DFT results

AlBNAs in R3m, -1.5% biaxial strain in the (10-10) plane by DFT-PBEsol => minimum optical phonon frequency ω_min at the Γ point (imaginary modes negative) 144.5 1/cm
Pb₂ZrTiO₆ in I4/m, (001)-plane biaxial strain: +1.2% by DFT-PBEsol => mean atomic volume 13 Å3/atom
Fe₃Ni₃Se₈ in C2/m, (001)-plane biaxial strain: -1.5% by DFT (LDA) => density of states N(E) averaged over approximately E_F ± 0.4 eV 0.817 states/eV per atom, spin polarization P close to the Fermi level -9.77 %, largest single-site spin moment (m_max) 0.622 μ_B, E(ε) − E(0) 4.730 meV per atom, average in-plane stress (tensile positive) -3.416 GPa
Hf₂TiVO₈ in C2/m, (001) plane strained biaxially by -2.4%, remaining dimensions unchanged by DFT-PBEsol => largest single-site spin moment (m_max) 0.932 μ_B, E(ε) − E(0) 23.04 meV per atom, average in-plane stress (tensile positive) -13.30 GPa
SnHf₂SiO₈ in Pm by DFT-r2SCAN => mean atomic volume 11 Å3/atom
LaIn₂ in Imma by MACE-MPA-0 (machine-learned potential) => mean atomic volume 29 Å3/atom
RuFe₃N in C2 by DFT-HSE06 => largest single-site spin moment (m_max) 3.048 μ_B
Nb₅Mn₅Si₆ in P31m, under an applied pressure of 6 GPa by DFT-r2SCAN => net magnetization 0.8 μ_B/atom